At the r2SCAN+rVV10 level, a supported antimony cluster of 3 atoms on uncovered CoSi2(111) (Si-Co-Si trilayer-terminated) (lowest in energy among the heaped or upright isomers) shows a minimum intra-cluster Sb-Sb bond length of 2.73 Å, a nearest-neighbor distance to a surface Si atom of 2.56 Å, a qB(cluster) of 0.19 e, a Σm_Hirshfeld over the cluster atoms (spin only) of 0.0 μB and an E_adh, frozen free-cluster reference (positive = bound) of 5.27 eV.